At the GGA-PBEsol level, ZnCoMn2 (space group P4mm, No. 99) (remark: doubtful) shows a magnetic moment per atom of 0.36 Bohr magnetons per atom.